compound  symmetry  theory  volume [Å³/atom]
Sr₂Sc₂Si₂PN₅  No. 1  r²SCAN  15.3
W₃Cu₂Al₃  No. 156  GGA-PBEsol  15.4